{"formula": "CdCrTe2", "sg": "Cm", "xc": "PBEsol", "remark": "not the ground state", "average of the 4 shortest interatomic distances from the Cr site [Å]": 2.666}